Cd2ZnBe7Te10 [Pmm2], temperature: 300
functional: Boltzmann equation in r²SCAN+rVV10
average lattice thermal conductivity at room temperature from the Boltzmann transport equation with r2SCAN: 8.66 W m⁻¹ K⁻¹
lattice thermal conductivity along the least conductive direction at room temperature (dispersion-corrected r2SCAN): 3.27 W m⁻¹ K⁻¹
κ_L,max/κ_L,min (r2SCAN+vdW, 300 K): 3.5
mean fractional phonon linewidth ⟨Γ/ω⟩ at room temperature from vdW-corrected r²SCAN: 0.7 %
coherence fraction κ_C/(κ_P + κ_C) at room temperature from r2SCAN BTE calculations: 1.52 %

ZnAl2SiN4(111) slab [I-42m]
functional: r²SCAN
remark: may be polar
γ_surf: 3.20 J/m^2